Within PBE+D3(BJ), Al3B5N8 (space group P3m1) is found to have a mean atomic volume of 10 Å3/atom.
Within GGA-PBEsol, Al5P4As (space group Imm2) (-3% uniaxial strain along [100]) is found to have an a-axis lattice constant of 3.783 Å, a unit-cell parameter b of 19.51 Å, a c-axis length of 5.588 Å, a ρ$_{calc}$ of 2.688 g/cm³, an average nearest-neighbor distance of 2.363 Å and a shortest As–neighbor distance in the first coordination shell of 2.415 Å.
Within r²SCAN, 2H-ZnS (uniaxial strain ε = +2.4% along [11-20]) is found to have an elastic strain energy of 3.078 meV/atom and a tension-positive uniaxial stress of 2.256 GPa.
SnSi$_5$C$_6$ (space group P3m1) (pressure: 3 GPa) was studied in PET-OMat-S (machine-learned potential), where its mean atomic volume equals 11 Å3/atom.